Calculated properties

Task: estimate the HSE06 result for the tetragonal TiPd2Zn3(110) surface (P4mm) (6.7 Å slab).
Answer: magnetic moment per atom 0.2 μ_B/atom

Task: estimate the PBEsol result for monoclinic FeCo4Pd3 (Pm).
Answer: magnetic moment per atom 1.3 μ_B/atom

Q: What does HSE03 give for orthorhombic CoNi (Pnma)?
A: The magnetic moment per atom is 1.3 μ_B/atom.
Experimentally, Co0.5Ni0.5 (alloy, fcc, Fm-3m) has a saturation moment per atom of 1.173 μB (298 K).

Q: What does r2SCAN give for the (010) surface of Co2Pt4CuAl (Cm) (6.8 Å film)?
A: The magnetic moment per atom is 0.6 μ_B/atom.

Q: What does PBEsol give for the (110) surface of PtNi8 (I4/mmm) (10.6 Å film)?
A: The magnetic moment per atom is 0.6 μ_B/atom.

Q: What does HSE12 give for rhombohedral Zn2Cr3AlSe8 (R-3m)?
A: The magnetic moment per atom is 0.6 μ_B/atom.

Task: estimate the HSE06 result for the orthorhombic MnCo2Ga8(110) surface (Cmmm) (6.4 Å slab).
Answer: magnetic moment per atom 0.6 μ_B/atom

Q: What does r2SCAN give for a (001)-oriented slab of Ti2TaNb8 (~12 Å thick, indexed on the ordered crystal's axes, outermost Nb replaced by V)?
A: The magnetic moment per atom is 0.4 μ_B/atom.

Task: estimate the PBEsol result for hexagonal Co5Cu (P-6m2).
Answer: magnetic moment per atom 1.3 μ_B/atom

Q: What does HSE06 give for the trigonal CaIr2O6(11-20) surface (P-31m) (7.9 Å slab)?
A: The magnetic moment per atom is 0.3 μ_B/atom.

Q: What does GAM give for tetragonal MnFeCoPd (P4mm)?
A: The magnetic moment per atom is 2.1 μ_B/atom.

Task: estimate the HISS result for Sc2CrF8 (C2/m).
Answer: magnetic moment per atom 0.4 μ_B/atom

Task: estimate the TASK result for the orthorhombic Al2MnWO8(100) surface (Cmmm) (9.3 Å slab).
Answer: magnetic moment per atom 0.2 μ_B/atom

Task: estimate the BEEF-vdW result for the monoclinic FePd6Zn5(100) surface (C2/m) (19.6 Å slab).
Answer: magnetic moment per atom 0.3 μ_B/atom

Task: estimate the PBEsol result for the monoclinic TiVO4(001) surface (C2/m) (12.3 Å slab).
Answer: magnetic moment per atom 0.2 μ_B/atom

Task: estimate the HSEsol result for the orthorhombic LiGdO2(001) surface (Pnma) (7.9 Å slab).
Answer: magnetic moment per atom 1.8 μ_B/atom

Q: What does HSE06 give for tetragonal CoPd4Ni4 (I4/mmm)?
A: The magnetic moment per atom is 0.8 μ_B/atom.

Task: estimate the PBEsol result for Ni2V2O7 (C2/c) (remark: not the ground state).
Answer: magnetic moment per atom 0.4 μ_B/atom

Task: estimate the PBEsol result for the orthorhombic Fe2GeO5(001) surface (Cmcm) (14.2 Å slab).
Answer: magnetic moment per atom 1.0 μ_B/atom

Q: What does r2SCAN+rVV10 give for the tetragonal Sc4FeCo3(100) surface (I4/mmm) (6.5 Å slab)?
A: The magnetic moment per atom is 0.4 μ_B/atom.

Q: What does PBEsol give for the (100) surface of U2Ni2Sn (P4/mbm) (6.7 Å film)?
A: The magnetic moment per atom is 0.4 μ_B/atom.

Task: estimate the r2SCAN result for rhombohedral AgCo4MnTe2Se6 (R3m).
Answer: magnetic moment per atom 0.3 μ_B/atom

Q: What does PBEsol give for the tetragonal CrCo4(110) surface (I4/m) (3.9 Å slab) (remark: doubtful)?
A: The magnetic moment per atom is 1.0 μ_B/atom.

Task: estimate the PBEsol result for a (111)-oriented slab of La6In2N (~12 Å thick, indexed on the ordered crystal's axes, outermost In replaced by Fe) (remark: doubtful).
Answer: magnetic moment per atom 0.2 μ_B/atom